| formula | case | functional | remark | mean length of the bonds involved in the stretch [Å] |
|---|---|---|---|---|
| OH-terminated amorphous SiO2 (4.1 OH nm⁻²) | band of the Si-O stretch of O bonded to Hf and Si (the higher in wavenumber of 2 such; one mode per cell) at the reacting site before the step O-H* + (O)2Hf(C5H5)(NMe2)* → (O)3Hf(C5H5)* + HNMe2 (earlier: HfCp(NMe2)3 binds at O-H and loses NMe2 as HNMe2, then the grafted group loses NMe2 as HNMe2 to another O-H), cell area 1.5 nm² | DFT (PBEsol) | one small patch, and a learned potential made the glass | 1.619 |